We ran DFT-r2SCAN on Na2TlPS4 in I-42m, no. 121 (remark: doubtful) and found that its hole effective mass (harmonic mean over directions) is 0.780 mₑ.